Computed values

| Crystal | Symmetry | System | lab value | Theory | Remark | Result |
|---|---|---|---|---|---|---|
| VPd11 | Cmmm | - | - | r2SCAN | - | lattice constant a 3.860 Å; lattice parameter b 11.69 Å; unit-cell parameter c 7.810 Å; D_calc 11.51 g/cm3; mean nearest-neighbor separation 2.697 Å; shortest interatomic distance d_min 2.662 Å |
| Co2Pt2NiAl | C2/m | (010) surface, 3.7 Å film | - | HSE06 | doubtful: the cells may be in different spin or electronic states, so their differences needn't come from the stated change | magnetization M 0.89 μ_B/atom |
| Cd2Hg4Se3Te3 | Cm | In substituting for Hg (next to 2 Se and 2 Te), 1 in 12 | - | BEEF-vdW | doubtful | substitution energy -0.60 eV |
| intermetallic Fe4Zn3 | I4/mmm, tetragonal | (1 0 1) slab, thickness t = 8.6 Å | - | r2SCAN | - | E_vac − EF 3.82 eV |
| NiGe (nickel germanide) | P4/nmm, tetragonal | (0 0 1) slab, thickness t = 9.6 Å | - | HSEsol+SOC | doubtful: the k-mesh, or the interpolation on it, may be too coarse | E_vac − EF 4.70 eV |
| Zr2TaWC4 (zirconium tantalum tungsten carbide) | P2/m, monoclinic | neutral point defect Ta_{W}, cell size N_atoms = 32 | - | TASK | - | average DOS within approximately ±0.4 eV of the Fermi level 0.261 states/eV per atom |
| Cu3P2O8 | R3, rhombohedral | - | - | PBEsol+DMFT | not the ground state | maximum dynamically screened moment of a d shell in the paramagnetic state 0.903 Bohr magnetons; max. instantaneous d moment 0.956 Bohr magnetons |
| WAlO4 (tungsten aluminum oxide) | C2/m, monoclinic | point defect Be_{Al}, site fraction 1/6 | - | r2SCAN | doubtful | substitution energy 3.10 eV |
| intermetallic Ru2Rh3Pt4 | C2/m, monoclinic | (1 0 0) slab, thickness t = 21.8 Å | - | PBEsol | - | surface formation energy 3.12 J m-2 |
| Co2HfSi2 (cobalt hafnium silicide) | I4/mmm, tetragonal | point defect Pt_{Co}, site fraction 1/10 | - | HSE06 | - | average DOS within approximately ±0.4 eV of the Fermi level 0.290 states/eV per atom |
| SnSi7C2Ge6 | Imm2, orthorhombic | neutral point defect Sn_{Si} (next to 4 Ge), 32-atom supercell, elemental reference states | - | AM05 | doubtful: it includes the strain energy of another functional's geometry | E_f 1.23 eV |
| intermetallic TaNb5Ru6 | Immm, orthorhombic | - | - | r2SCAN | - | heat of formation -0.34 eV atom⁻¹ |
| B-type Sc2O3 | C2/m, monoclinic | point defect Se_{O} (site 3 of 5), site fraction 1/27 | undoped Sc2O3 (cubic, Ia-3): band gap = 6.0 eV | HSE06 | - | calculated largest energy gap near the Fermi level 3.921 eV; calculated HOMO-LUMO energy gap ΔEHL 3.921 eV |
| rhombohedral perovskite KNbO3 | - | point defect In_{Nb}, site fraction 1/7 | - | AM05 | - | largest atomic spin magnetic moment 0.138 Bohr magnetons |
| D03 Fe3Ge | - | (1 1 0) slab, thickness t = 4.0 Å | - | r2SCAN | doubtful: it includes the strain energy of another functional's geometry | surface formation energy 1.66 J m-2 |
| YSc2Al3N6 (yttrium scandium aluminum nitride) | P2/m, monoclinic | - | - | PBEsol | - | hole effective mass (harmonic mean over directions) 0.298 m_0 |